Computed values

SrCo2Ga2 in Fddd was studied in r²SCAN, where its mean Bader charge (Sr) equals 1.38 e, its mean Bader charge (Co) equals -0.45 e and its mean Bader charge (Ga) equals -0.24 e.

Within r²SCAN, the 193Ir Mössbauer effect in BaSr2LaIr in P4/mmm, tetragonal is found to have an isomer shift against Ir metal (Ir) of 3.02 mm/s.

Within r²SCAN, YV6Sn2Ge4 in P6/mmm, hexagonal (remark: metallic, and in good metals electrons carry most of the heat) is found to have a bulk over shear modulus of 1.45, a longitudinal sound speed of 6.27 km/s, a transverse sound speed of 3.76 km/s, a mean sound speed of 4.16 km/s, a Debye temperature of 488 K and a minimum lattice thermal conductivity of 1.2 W/(m K).

Within r²SCAN, Na2SbF5 in P212121, orthorhombic is found to have an elastic constant (C11) of 43.3 GPa, an elastic constant (C12) of 18.2 GPa, an elastic constant (C13) of 9.0 GPa, an elastic constant (C22) of 39.4 GPa, an elastic constant (C23) of 12.5 GPa and an elastic constant (C33) of 32.7 GPa.

Within HSE, Mg2CoN2 in C2/m, monoclinic is found to have a calculated band gap of 2.22 eV.

Ti3MoSn2 in Cmmm, orthorhombic was studied in r²SCAN, where its states at the Fermi level per eV per atom of its element (Ti 3d) equals 0.81, its states at the Fermi level per eV per atom of its element (Mo 4d) equals 0.36, its states at the Fermi level per eV per atom of its element (Sn 5s) equals 0.030 and its states at the Fermi level per eV per atom of its element (Sn 5p) equals 0.15.

Within r2SCAN+rVV10, Cs3YTh2S6 in C2/m is found to have a colour CIELAB (L*) of 39, a colour CIELAB (a*) of 7, a colour CIELAB (b*) of -1 and a colour CIELAB (C*) of 7.

TiCuGe2 in P4/nmm, tetragonal was studied in r²SCAN, where its reflectance (450 nm) equals 52 %, its reflectance (550 nm) equals 58 %, its reflectance (633 nm) equals 55 % and its reflectance (650 nm) equals 55 %.